Simulation summary

With HISS, we obtain for a regular Sn-Al bond with added 2 F near the interface of amorphous Al2O3 on SnO(001) (0.7 Å into the SnO from interface 1) (remark: one site in one model; shallow levels aren't counted) a charge state stable throughout the band gap of SnO of 0.00 e.